{"formula": "Cs2TlRuI6", "sg": "#148", "xc": "r2SCAN+rVV10", "formation enthalpy [eV atom⁻¹]": -0.89}
{"formula": "MgMn2Fe2(PO4)4", "sg": "#1", "xc": "r2SCAN+U", "formation enthalpy [eV atom⁻¹]": -2.37}
{"formula": "K2ThP2", "sg": "#164", "xc": "r2SCAN+rVV10", "formation enthalpy [eV atom⁻¹]": -0.90}
{"formula": "HfGeMoO6", "sg": "#102", "xc": "r2SCAN+U", "formation enthalpy [eV atom⁻¹]": -2.56}
{"formula": "Y3Sc", "sg": "Imm2", "xc": "r²SCAN", "formation enthalpy [eV atom⁻¹]": 0.04}
{"formula": "Co3Nb(PO4)4", "sg": "#6", "xc": "r2SCAN+U", "formation enthalpy [eV atom⁻¹]": -2.21}
{"formula": "CrNiIr", "sg": "#11", "xc": "r²SCAN", "formation enthalpy [eV atom⁻¹]": -0.10}
{"formula": "RuZn5", "sg": "#71", "xc": "r²SCAN", "formation enthalpy [eV atom⁻¹]": -0.14}